Calculated properties

ScAlO3 [R-3]; r²SCAN; electron band mass 2.71 m₀
Ba2InPO6 [P4/mmm]; GGA-PBE (remark: doubtful: the gap is so narrow that the bands may be crossed or inverted); calculated smallest valence-to-conduction band gap at the same k-point 1.033 eV
Zn5S4Te [I-4m2], +1% biaxial strain in the (001) plane; PET-OMAD-S (machine-learned potential); volume 21 Å³ per atom
ordered Ga0.25Al0.75N [P-4m2], at 5 GPa; r²SCAN; volume 10 Å³ per atom